Task: estimate the RPBE on r2SCAN geometries result for Pd diffusing by the vacancy mechanism in cubic RuAl (space group Pm-3m, cubic) (on Ru's site, paired with a vacancy of Ru, rich limits set by the pure elements or spontaneous vacancies, ignoring other compounds) (remark: the same calculation in r2SCAN missed its lab check; diffusion in real samples may be far faster).
Answer: activation energy of diffusion with equilibrium vacancies (Ru-rich) 3.67 eV and activation energy of diffusion with equilibrium vacancies (Al-rich) 2.40 eV